{"formula": "amorphous indium-zinc oxide (1:5 In:Zn)", "case": "Zn atom (neighbours O at 1.86, 1.93, 2.00 and 2.06 Å; nearest metal In at 2.93 Å; 4.37 Å from the defect) at interstitial H (charge 0; as H on metal; nearest metals Zn at 1.7 Å, Zn at 1.7 Å, In at 2.8 Å, Zn at 3.0 Å and In at 3.0 Å)", "xc": "r2SCAN meta-GGA", "remark": "a learned potential made the glass; the structure isn't a minimum in HSE06; this form is never the stable one in HSE06", "s-orbital spin population in the atom's PAW sphere [electrons]": -0.009, "l = 1 projected spin population in the atom's PAW augmentation sphere [electrons]": -0.003, "spin-up minus spin-down d occupation in the atom's PAW sphere [electrons]": 0.069}